r²SCAN + Boltzmann transport gives CsCl-type CuBe (remark: this method missed its lab check) an electron mean free path at 295 K, as ρλ over the phonon-limited resistivity of 16.5 nm and a current-weighted electron mean free path at 295 K of 17.2 nm.

r²SCAN + Boltzmann transport predicts that LiBi in P4/mmm (remark: this method missed its lab check) has an electron mean free path at 295 K, as ρλ over the phonon-limited resistivity (along a) of 8.72 nm, an electron mean free path at 295 K, as ρλ over the phonon-limited resistivity (along c) of 6.88 nm, a current-weighted electron mean free path at 295 K (along a) of 8.75 nm and a current-weighted electron mean free path at 295 K (along c) of 7.82 nm.

r²SCAN+SOC + Boltzmann transport predicts that Li2AuIn in F-43m (remark: the same calculation in r2SCAN missed its lab check) has an electron mean free path at 295 K, as ρλ over the phonon-limited resistivity of 10.7 nm and a current-weighted electron mean free path at 295 K of 11.0 nm.

RPBE + Boltzmann transport gives FeB-type HfSi in Pnma (remark: the same calculation in r2SCAN missed its lab check) an electron mean free path at 295 K, as ρλ over the phonon-limited resistivity (along a) of 15.6 nm, an electron mean free path at 295 K, as ρλ over the phonon-limited resistivity (along b) of 15.2 nm, an electron mean free path at 295 K, as ρλ over the phonon-limited resistivity (along c) of 16.3 nm, a current-weighted electron mean free path at 295 K (along a) of 16.6 nm, a current-weighted electron mean free path at 295 K (along b) of 16.3 nm and a current-weighted electron mean free path at 295 K (along c) of 17.3 nm.

RPBE + Boltzmann transport predicts that ScCo2Si2 in I4/mmm (remark: the same calculation in r2SCAN missed its lab check) has an electron mean free path at 295 K, as ρλ over the phonon-limited resistivity (along a) of 7.36 nm, an electron mean free path at 295 K, as ρλ over the phonon-limited resistivity (along c) of 9.32 nm, a current-weighted electron mean free path at 295 K (along a) of 8.62 nm and a current-weighted electron mean free path at 295 K (along c) of 9.61 nm.

r²SCAN+SOC + Boltzmann transport predicts that Cr3Si-type Mo3Al (remark: the same calculation in r2SCAN missed its lab check) has an electron mean free path at 295 K, as ρλ over the phonon-limited resistivity of 6.67 nm and a current-weighted electron mean free path at 295 K of 7.19 nm.

r²SCAN+SOC + Boltzmann transport predicts that Rh in Fm-3m has an electron mean free path at 295 K, as ρλ over the phonon-limited resistivity of 6.91 nm and a current-weighted electron mean free path at 295 K of 7.54 nm.

r²SCAN + Boltzmann transport predicts that Ni2In3 in P-3m1 (remark: this method missed its lab check) has an electron mean free path at 295 K, as ρλ over the phonon-limited resistivity (along a) of 20.2 nm, an electron mean free path at 295 K, as ρλ over the phonon-limited resistivity (along c) of 21.1 nm, a current-weighted electron mean free path at 295 K (along a) of 21.6 nm and a current-weighted electron mean free path at 295 K (along c) of 22.7 nm.

r²SCAN+SOC + Boltzmann transport predicts that half-Heusler MgPdSb (remark: the same calculation in r2SCAN missed its lab check) has an electron mean free path at 295 K, as ρλ over the phonon-limited resistivity of 10.8 nm and a current-weighted electron mean free path at 295 K of 11.6 nm.

PBEsol + Boltzmann transport predicts that Rh2Si in Pnma (remark: the same calculation in r2SCAN missed its lab check; the mean free path is too short for Boltzmann transport to be reliable) has an electron mean free path at 295 K, as ρλ over the phonon-limited resistivity (along a) of 2.95 nm, an electron mean free path at 295 K, as ρλ over the phonon-limited resistivity (along b) of 2.71 nm, an electron mean free path at 295 K, as ρλ over the phonon-limited resistivity (along c) of 3.00 nm, a current-weighted electron mean free path at 295 K (along a) of 3.46 nm, a current-weighted electron mean free path at 295 K (along b) of 3.33 nm and a current-weighted electron mean free path at 295 K (along c) of 3.57 nm.

PBEsol + Boltzmann transport gives rock-salt titanium carbide in Fm-3m (remark: the same calculation in r2SCAN missed its lab check) an electron mean free path at 295 K, as ρλ over the phonon-limited resistivity of 19.3 nm and a current-weighted electron mean free path at 295 K of 22.6 nm.

r²SCAN + Boltzmann transport predicts that NaTl-type LiZn in Fd-3m (remark: this method missed its lab check) has an electron mean free path at 295 K, as ρλ over the phonon-limited resistivity of 11.7 nm and a current-weighted electron mean free path at 295 K of 12.2 nm.